Simulation summary

* film of cubic GaP (100) on orthorhombic BiInO3 (100): r2SCAN+rVV10 with HSE06 band edges valence offset (film less substrate) 1.42 eV
* La3Pt/amorphous Al2O3 interface: r²SCAN (remark: a learned potential made the glass; this method failed a lab check: effective work function on HfO₂) effective work function 3.411 eV
* substitutional Al on the Si site at the WSi2(110)/Si(111) interface, 0.49×10¹⁴ per cm²: r²SCAN (remark: the contact is strongly strained; an idealized interface; this method failed its lab check) segregation energy (from the interior of Si) -1.31 eV, segregation energy (from the interior of WSi2) -0.42 eV
* Zr5Ge3 on 6H-SiC(0001): r²SCAN interface energy 1.76 J/m²
* S in place of N at the interface of Al0.25Ga0.75N on GaN(0001), 2.85×10¹⁴ per cm²: HSE energy relative to the main interface site (in place of N, in the interior of GaN) 0.03 eV, energy relative to the main interface site (in place of N, in the fourth atomic layer of GaN) 0.00 eV, energy relative to the main interface site (in place of N, in the first atomic layer of Al0.25Ga0.75N) -0.02 eV, energy relative to the main interface site (in place of N, in the interior of Al0.25Ga0.75N) 0.12 eV
* Pd-for-Co substitution at the CoSi2/Si0.5Ge0.5 interface, CoSi2(001) ∥ Si0.5Ge0.5(001), 1.62×10¹⁴ per cm²: r²SCAN (remark: an idealized interface; this method failed its lab check) electron barrier 0.27 eV, hole barrier 0.33 eV
* film of tetragonal AlGaAs2 (112) [zincblende (110)] on tetragonal AlInAs2 (100) [zincblende (110)], lattice match 4: r2SCAN+rVV10 (remark: not checked against measurements) valence offset (film less substrate) -0.16 eV, conduction offset (film less substrate) 0.08 eV
* junction between LaxBi1−xScO3 (x = 0.5) and BaZrxTi1−xO3 (x = 0.5) on a (001) PrScO3 substrate: a dielectric-dependent hybrid + SOC hole barrier from the first layer into the second 0.924 eV, calculated first layer's gap 3.840 eV, calculated second layer's gap 4.104 eV
* R-3m Ba3V2O8(0001) on P63/mmc Al5C3N(0001): r2SCAN+rVV10 work of separation 0.58 J/m², shortest distance across 1.98 Å, interface dipole -2.55 eV
* CuZn (110) on an YF3 (001) (β-YF3 structure) substrate: r2SCAN+rVV10 spacing 2.32 Å
* film of TiS on CdZnTe2 (001): r2SCAN with HSE06 band edges (remark: this method failed its lab check) electron barrier 0.65 eV, hole barrier 0.83 eV
* Fm-3m LaH2(111) on P63/mmc Ta3AlC2(0001): r2SCAN+rVV10 work of separation 2.58 J/m², shortest distance across 1.86 Å, contact potential -2.58 eV
* tetragonal Cu2CdSnS4 (001)/tetragonal BaO2 (001) junction: r2SCAN+rVV10 work of separation 0.48 J/m², shortest distance across 2.81 Å, interface dipole 0.57 eV
* P63/mmc Nb2AlC(0001) on I-42m Cu2ZnGeS4(001): r2SCAN+rVV10 shortest distance across 2.45 Å, interface dipole 0.07 eV
* monoclinic V2O5 (001)/tetragonal MgGeAs2 (100) junction: r2SCAN+rVV10 work of separation 1.06 J/m², shortest distance across 1.94 Å, interface dipole 2.69 eV
* largely disordered Ru3Lu/amorphous HfO2 interface, with 2 O/nm² at the interface: r²SCAN (remark: a learned potential made the glass) work function of the parted electrode 3.808 eV, unrelaxed work of separation 4.124 J/m²